amorphous oxide of Ga and Zn in the atomic ratio 5:1, non-defective cell, melt-quench realization 3 by LAK ΔSCF on r2SCAN geometries (remark: such values missed their lab check; a learned potential made the glass) → change in the average O 1s − Ga 2p binding energy difference relative to crystalline β-Ga2O3 -0.09 eV, change in the average core-level separation Eb(O 1s) − Eb(Zn 2p) compared with the ZnO crystal -0.05 eV